Simulation summary

Formula, Space group, System, Method, Remark, Result
Si0.5Ge0.5(100)-(2×1):Cl with one Cl per dimer atom, -, "Mg atom (in C5H5Mg; bonded to 5 C, and to 2 Cl of the surface) of reacted MgCp2 (turned into C10H10ClMg (with Cl from the slab, on Cl and Si)), θ = 0.82 nm⁻²", r²SCAN ΔSCF on r²SCAN+rVV10 geometries, not checked against measurements; one random arrangement of the alloy; other products may be lower, core-level Mg 2p3/2 binding-energy shift (relative to Mg bonded to 10 C in gaseous MgCp2) -0.38 eV; initial-state part of the Mg 2p3/2 shift (relative to Mg bonded to 10 C in gaseous MgCp2) 0.96 eV; final-state (screening) part of the Mg 2p3/2 shift (relative to Mg bonded to 10 C in gaseous MgCp2) -1.34 eV
gaseous Zr(NHtBu)(OMe)3, -, name: (tert-butylamido)trimethoxozirconium, binary-encounter-Bethe (BEB) theory on G0W0 levels//ωB97X-D3(BJ), not checked against measurements, peak total electron-impact ionization cross section 34.4 Å²; electron energy at the peak of the ionization cross section 77 eV
amorphous gallium zinc oxide with an atomic Ga:Zn ratio of 1:2, -, "Zn atom (bonded to 4 O; 2.44 Å from the defect) at an O vacancy holding two H (charge +2; as one H on metal and a hydroxyl; the missing O was bonded to 1 Ga and 3 Zn; nearest metals Ga at 1.7 Å, Zn at 2.1 Å, Zn at 2.3 Å, Zn at 2.9 Å and Ga at 3.4 Å)", LAK on r²SCAN geometries, "such values missed their lab check; a learned potential made the glass; the sign means little, as η is near 1", quadrupole coupling C_Q of ⁶⁷Zn 20.4 MHz
the gas-phase dissociation Cr(C2Me2)(CO)4 → Cr(CO)4 + MeC≡CMe, -, C2Me2: 2-butyne, r²SCAN-D4//ωB97X-D3(BJ), not checked against measurements, bond dissociation energy at 0 K 2.18 eV
"wurtzite-phase AlN in which 25% of the cations are replaced by magnesium and 25% by zirconium, with every second basal cation layer left undoped", -, "no external stress, supercell composition Al24Mg12Zr12N48", r²SCAN+rVV10, this method missed its lab check, optical permittivity perpendicular to c 5.39; optical permittivity along c 5.55
"thermal ALD of Mo2N on Mo/N-terminated β-Mo2N(001) from MoF6, then N2H4", -, "doses: 10 Pa for 2 s then 100 Pa for 10 s, with 5 s purges", a mean-field microkinetic model on optB88-vdW//rev-vdW-DF2 (worse than guessing on published processes), "this model missed its lab check; the model lacks some of a nitride's states, so a lack of growth may be false; saturation is unsure, as dense layers rebuild the surface; no growth of Mo2N; that may be false, as this functional puts deposition too far uphill", net Mo growth per cycle (400 °C) 0.00 atoms/nm²; net N growth per cycle (400 °C) 0.00 atoms/nm²
H3PO4-assisted hydrolysis of the Si–N bond in the silicon nitride cluster model Si(NHSiH3)2F-NHSiH3 in aqueous solution, -, "3 additional explicit water molecules, 1 M etchant, associative mechanism", ωB97M-V/C-PCM//B3LYP-D4, this method missed its lab check, "Gibbs energy of the second transition state relative to the separated reactants (H transfer, 25 °C) 41.4 kJ/mol"
calcium disilicide (CaSi2), "R-3m, rhombohedral", "O–vacancy defect pair (O(i)–V(Si)), Si vacancy (6c, nearest neighbour Si at 2.38 Å)", RPBE, not checked against measurements, "formation energy relative to that of O's most stable site (extreme Ca-rich limit, where a native defect costs no energy) 0.10 eV; formation energy relative to that of O's most stable site (extreme Si-rich limit, where a native defect costs no energy) 1.23 eV; formation energy relative to that of O's most stable site (chemical potentials midway between their two extremes) 0.67 eV"
interstitial oxygen close to the interface of o-Hf0.5Zr0.5O2(100) with amorphous SiO2, -, "5.6 Å into the orthorhombic Hf0.5Zr0.5O2 from interface 2, bonded to 2 Hf + 1 O at charge 0, bonded to 2 Hf + 1 Zr at charge -2", TASK, one site in one model; a metastable level in HSE06; the same calculation in HSE06 missed its lab check, transition level above valence band of orthorhombic Hf0.5Zr0.5O2 (0/-1) 2.01 eV; transition level above valence band of orthorhombic Hf0.5Zr0.5O2 (-1/-2) 1.12 eV
excess Ge atom in non-crystalline Ta50Si20N30, -, "geometry-optimized from the largest cavities, site average", r²SCAN, a learned potential made the glass, Bader charge of Ge (at the easiest hop's saddle) -0.73 e; Bader volume of Ge (at the easiest hop's saddle) 19.0 Å³; magnetic moment of Ge (at the easiest hop's saddle) 0 μB; distance from Ge to its nearest atom (at the easiest hop's saddle) 2.40 Å
amorphous InGaZnO4 surface carrying 6.9 × 10¹⁴ OH/cm², -, "band of the bend of OH bonded to two Zn (mixed with the twist of SiH2 bonded to two O; torsion of OH bonded to Si; the higher in wavenumber of 2 such; one mode per cell) at the reacting site after the step O-SiH3* + H2O → O-SiH2(OH)* + H2 (earlier: SiH3(NiPr2) binds at O-H and loses NiPr2 as HNiPr2), slab model with a cell area of 1.2 nm²", r²SCAN+rVV10, "not checked against measurements; one small patch, and a learned potential made the glass; the product may have lower forms", "infrared intensity (per cell, field normal to the surface) 2.0 km/mol"
cubic scandium sesquioxide, -, "Ir on the Sc site (Ir(Sc)), lattice site of multiplicity 8 and Wyckoff letter a, bonded to 6 O, bond lengths averaging 2.12 Å", r²SCAN, -, "distance from the Ir atom to its nearest neighbour, O (charge +3) 1.95 Å; displacement of the Ir atom from the lattice site (charge +3) 0.00 Å; distance from the Ir atom to its nearest neighbour, O (charge +1) 2.03 Å; displacement of the Ir atom from the lattice site (charge +1) 0.00 Å; distance from the Ir atom to its nearest neighbour, O (charge -3) 1.99 Å; displacement of the Ir atom from the lattice site (charge -3) 1.19 Å"
single H_Si defect 0.4 Å beneath the Si-terminated ZrSi2(021) surface, -, "axes c < a < b, H sits at the side of the vacancy, whose formation is included", rev-vdW-DF2, -, height of H above the clean surface's top atoms -0.87 Å; displacement of H from the lattice site 1.17 Å; distance from H to the nearest Zr 2.11 Å; distance from H to the nearest Si 2.54 Å; Bader charge of H -0.50 e; largest displacement of a host atom 0.10 Å
4H-carborundum, -, "Si on the C site neighboring vanadium on the Si site, 4H polytype, charge +3, Cs symmetry, local vibrational mode: the highest of 4, mainly a stretch of C-Si", RPBE at r²SCAN's lattice, may lie within the host's longitudinal optical band, harmonic wavenumber 980 cm-1
V_N–F complex near the Si3N4/polar GaN interface, -, "6.0 Å deep in GaN, interface 2, N-face (000-1) GaN/Si3N4", HSE, one site in one model, "net spin moment (charge state +1) 1 μB; length of the F atom's shortest bond, to Ga (charge state +1) 2.035 Å; intrinsic atomic orbital (IAO) charge of the F atom (charge state +1) -0.42 e; largest Hirshfeld spin of one atom, on Ga (charge state +1) 0.34 μB"
ScF3(100) at its sixfold site, -, "reaction Sc* + F* + HNMe2(g) → Sc(NMe2)* + HF(g) at a top Sc atom (originally bonded to 6 F), 1.62 nm² cell", r²SCAN+rVV10, not checked against measurements, reaction energy of the ligand's uptake 1.10 eV
amorphous gallium zinc oxide with an atomic Ga:Zn ratio of 1:1, -, "Ga atom (bonded to 4 O at 1.77 to 1.91 Å), quenched, defect-free, sample ID 8", HSE06 on r²SCAN geometries, such values missed their lab check; a learned potential made the glass, quadrupole coupling C_Q of ⁷¹Ga -18.1 MHz
surface reaction AlH(CH3)2Cl* + Cu* → AlH(CH3)Cl* + Cu(CH3)* on η2-CuAl(001) (setting b < c < a) with a mixed Al/Cu surface termination, -, -, RPBE//rev-vdW-DF2, this method puts whole depositions too far uphill, reaction energy (each species adsorbed separately) -0.32 eV
dissociation step *Ir(CO)2 → *Ir(CO) + *CO on the (100) facet of Ir, -, -, r²SCAN+rVV10//rev-vdW-DF2, the same calculation in rev-vdW-DF2 missed its lab check; DFT didn't follow the whole path, activation barrier from the adsorbed reactant 0.09 eV
a-HfO2 on a-In3GaZn2O8, -, O atom (bonded to 1 Zn at 1.99 Å and 3 In at 2.10 to 2.27 Å; 0.2 Å from the defect's centre; 4.1 Å into the amorphous In3GaZn2O8 from the interface) at an O vacancy (charge +2; 4.0 Å into the amorphous In3GaZn2O8 from the interface) in a stack, PBEsol ΔSCF on HSE06 geometries, atoms' shifts narrowly missed their lab check; one small model of the interface; atoms move off their sites; the defect has rebonded away from its first site, core-level O 1s binding-energy shift (relative to the same atom without the defect) 1.40 eV; initial-state part of the O 1s shift (relative to the same atom without the defect) 1.34 eV; final-state (screening) part of the O 1s shift (relative to the same atom without the defect) 0.06 eV
2H-WS2 (P63/mmc) with a substitutional Cl_S density of 5.7×10²⁰ cm⁻³ (1.56% of the S sublattice), -, "bulk, supercell with neutral dopants, fixed undoped r2SCAN+rVV10 lattice, Wyckoff site symmetry m, spin-orbit coupling omitted", TASK on r²SCAN+rVV10 geometries, "not checked against measurements; another form is close in energy, and other methods may prefer it", share of the conduction band edge on Cl 1.7 %; spin splitting of the conduction band edge (minority minus majority) -0.001 eV
"Hf(OSiH3)2(OH)-OSiH3 + HF2⁻ reaction in water (Hf–O bond breaking, Hf silicate cluster model)", -, "3 additional explicit H₂O, etchant at 1 mol L⁻¹, path starting with binding of the new group at the metal center", ωB97M-V/SMD//B3LYP-D4, "this method missed its lab check; includes the metal's uptake of water; the metal may hold too few waters; forms with a further bridge, which can be much lower, were left out", "Gibbs energy of the third intermediate relative to the separated reactants (with the bond whole and a new group other than water on the metal, 25 °C) -90.8 kJ/mol; Gibbs energy of the fourth transition state relative to the separated reactants (Hf-O breaks, 25 °C) -50.2 kJ/mol; Gibbs energy of the product complex relative to the separated reactants (25 °C) -94.4 kJ/mol"
Se vacancy with added 2 H near the interface of amorphous Al2O3 on monolayer WSe2, -, "located in the single layer of WSe2, 1.6 Å off interface #1", r²SCAN+rVV10, one site in one model; includes a wider rearrangement of the stack; not checked against measurements, binding energy (positive if bound) relative to 2 free H atoms (charge 0 before and after) 5.32 eV; binding energy (positive if bound) relative to 2 free H atoms (charge -1 before and after) 5.28 eV; binding energy (positive if bound) relative to 2 free H atoms (charge -2 before and after) 5.86 eV; binding energy (positive if bound) relative to 2 free H atoms (Fermi level at the VBM of monolayer WSe2) 6.35 eV; binding energy (positive if bound) relative to 2 free H atoms (Fermi level at mid-gap of monolayer WSe2) 5.41 eV; binding energy (positive if bound) relative to 2 free H atoms (Fermi level at the CBM of monolayer WSe2) 5.60 eV
amorphous indium gallium zinc oxide with an atomic ratio of In:Ga:Zn = 2:3:1, -, "O atom (bonded to 2 In and 2 Ga; 3.38 Å from the defect) at interstitial H (charge +1; as a hydroxyl; nearest metals Ga at 2.4 Å, Ga at 2.5 Å, Ga at 2.9 Å, Ga at 2.9 Å and In at 3.4 Å)", HSE06 on r²SCAN geometries, such values missed their lab check; a learned potential made the glass, quadrupole coupling C_Q of ¹⁷O -3.89 MHz
(111)-oriented germanium in which every top surface atom carries one H atom, -, "etch step (*Ge)SiHCl2 → *GeH + SiCl2(g) (SiCl2 leaving), lateral cell size: 1.25 nm²", HSE06-D3(BJ)//r²SCAN+rVV10 with a CCSD(T) cluster correction, r2SCAN+rVV10 missed its lab check on desorption, reaction energy (to the separated products) 2.15 eV
amorphous indium gallium zinc oxide with an atomic ratio of In:Ga:Zn = 3:1:2, -, "In atom (bonded to 6 O; to 5 O without the defect; 2.98 Å from the defect) at an O vacancy (charge +2; the missing O was bonded to 2 In and 1 Zn; nearest metals Zn at 2.2 Å, In at 2.3 Å, In at 2.4 Å, Zn at 2.7 Å and In at 3.0 Å)", HSE06 on r²SCAN geometries, "such values missed their lab check, which had only other elements; a learned potential made the glass; includes a lasting rearrangement of the glass", quadrupole coupling C_Q of ¹¹⁵In 116 MHz
α-cristobalite SiO2(101) with 4.9 single silanols per nm², -, "band of the O-H stretch of weakly hydrogen-bonded OH bonded to Si (the lower in wavenumber of 2 such; one mode per cell) at the reacting site before the step O-H* + Hf(NEt2)4 → O-Hf(NEt2)3* + HNEt2, 1.6 nm² cell", r²SCAN+rVV10, not checked against measurements, "infrared intensity (per cell, field normal to the surface) 18 km/mol"
"hydroxylated ZrO2(-111) of the monoclinic phase, with 2.3 terminal and 2.3 bridging OH groups and 2.3 H2O per nm²", -, "reaction O-H* + AlCl3 → O-AlCl2* + HCl (first ligand exchange), computational cell spanning 1.33 nm^2", HSE06-D3(BJ)//r²SCAN+rVV10, -, "calculated gap of the thin slab with its surface states (before the step) 5.58 eV; highest occupied level of the slab (before the step, relative to vacuum) -7.37 eV; lowest unoccupied level of the slab (before the step, relative to vacuum) -1.79 eV"
cubic diamond (carbon), -, "substitutional Li impurity (Li(C)), 0 charge state, S = 3/2, near-C3v symmetry", PBEsol on HSE06 geometries, -, net spin on all the C atoms 2.70 electrons; net spin on all the Li atoms 0.30 electrons
amorphous SnO2 network, -, "one Ar atom, at one cell's bottleneck, in a ring of 5 Sn and 5 O atoms, centred 1.1 Å from the nearest atom of the undisturbed glass, closest contact Ar to O 2.54 Å, at the transition state", r²SCAN+rVV10, a learned potential made the glass; bonds of the glass change; a lower path may be missing, harmonic wavenumber of the guest with the glass held still (highest mode) 290 cm-1; harmonic wavenumber of the guest with the glass held still (2nd highest mode) 190 cm-1
Ti replacing Ga near the interface of an amorphous Al2O3 layer on amorphous InGaZnO4, -, "0.5 Å into the amorphous InGaZnO4 from interface 2, at a site bonded to 5 O, Fermi level at the VBM of amorphous InGaZnO4, against hcp Ti and α-Ga", HSE, one site in one model; a hybrid's energy for a metal is a doubtful reference; not checked against measurements, formation energy (charge +1) -6.53 eV; formation energy (charge 0) -3.03 eV
w-aluminium nitride, -, "Hf–Ti defect pair (Hf(Al)–Ti(Al)), spin-3/2 center with charge -1 and roughly C1 symmetry", r²SCAN on HSE06 geometries, the ground state is unsure, net spin on all the Al atoms 0.36 electrons; net spin on all the Hf atoms 0.48 electrons; net spin on all the N atoms 0.55 electrons; net spin on all the Ti atoms 1.61 electrons